{"formula": "orthorhombic CaRhBi", "sg": "Pnma, no. 62", "case": "(100) slab, thickness t = 10.9 Å", "xc": "r²SCAN", "calculated band gap [eV]": 0.00}
{"formula": "tetragonal VNi2Ga", "sg": "I4/mmm, no. 139", "xc": "HSE", "calculated band gap [eV]": 0.00}